First-principles data

Compound; Space group; Case; Functional; Remark; Result
TlBeBr₃; C2/m, no. 12; (001)-oriented surface, 16.3 Å film; DFT-LDA; -; conduction band minimum below the vacuum level 3.2 eV
BiRuPb₂O₆; P2₁/c, no. 14; (001)-oriented surface, 12.5 Å film; DFT-LDA; "not the ground state; doubtful: it includes the strain energy of another functional's geometry"; surface energy 1.0 J m⁻²
AlGa₂As₂Sb; Pm, no. 6; neutral gallium monovacancy (VGa) (site 4 of 4), 24-atom cell, from the pure elements; DFT (r2SCAN); doubtful; formation enthalpy 2.6 eV
LaCaAsSe; R3m, no. 160; (112̄0)-oriented surface, 8.6 Å film; optB88-vdW; -; ionisation energy 4.0 eV